In3Ga2P3As2 (Imm2) by DFT-r2SCAN -> lowest Γ-point phonon frequency excluding acoustic modes (imaginary reported as negative) 51.61 cm^-1
CuSiSO2 (Pmc21) by r²SCAN+D3(BJ) -> bulk modulus K 38 GPa
Cs3NaMoWO8 (P3m1), -1% biaxial strain in the (0001) plane by PET-MAD-S 1.6 (machine-learned potential) -> volume 20 Å^3/atom
monoclinic BiZn$_{2}$Ca$_{2}$Sr$_{2}$As$_{3}$ (Cm) by DFT-r2SCAN (remark: doubtful) -> electron effective mass m* 0.14 mₑ
WRh6Sn (P4/mmm) by DFT-PBEsol -> ΔH$_{f}$ -0.3 eV/atom
tetragonal MgLaBa$_{10}$ (I4/mmm) by DFT-r2SCAN -> mean density of states in a window of roughly ±0.4 eV centred on E$_{F}$ 1.513 states/eV per atom, polycrystalline shear modulus in the Voigt-Reuss-Hill approximation 4.75 GPa, aggregate Young's modulus Y (VRH) 12.09 GPa, c$_{11}$ 19.82 GPa, c$_{12}$ 2.18 GPa, c$_{13}$ 7.92 GPa
monoclinic MoVGe$_{4}$ (C2/m) by PET-OMat-S (machine-learned potential) -> ΔH$_{f}$ -0.1 eV/atom
Cd2GaAl (C2/m) by r²SCAN+SOC -> volume 20 Å^3/atom
NiAl2 (P21/m) by DFT-r2SCAN -> ρ(300 K) 21 μΩ cm
tetragonal ScAgS$_{2}$ (P$\bar{4}$m2) by CAM-B3LYP -> calculated E$_{gap}$ 5.6 eV
rhombohedral ordered Sn$_{0.3}$Ge$_{0.1}$Si$_{0.6}$ (R3m), +1.12% shear strain between [0001] and [11-20] by DFT-HSE06 -> calculated E$_{gap}$ 0.4 eV
cubic Ag$_{3}$CuMg$_{4}$Sb$_{4}$ (P$\bar{4}$3m) by PET-OMAD-S (machine-learned potential) -> bulk modulus K 63 GPa
rhombohedral ordered Sn$_{0.5}$Ge$_{0.25}$Si$_{0.25}$ (R3m) by PET-OMAD-S (machine-learned potential) -> lowest Γ-point phonon frequency excluding acoustic modes (imaginary reported as negative) 29.50 cm^-1
orthorhombic Ir$_{2}$MoTi$_{3}$ (Cmmm) by MS2 -> mean density of states in a window of roughly ±0.2 eV centred on E$_{F}$ 0.395 states/eV per atom
tetragonal Al$_{2}$CuSe$_{4}$ (P$\bar{4}$2m) by DFT-PBEsol -> calculated E$_{gap}$ 0.0 eV
BaIrNiAu (R3m) by rMS-RPBEl -> mean density of states in a window of roughly ±0.2 eV centred on E$_{F}$ 0.565 states/eV per atom, average v$_{F}$ 3.313 10⁵ m/s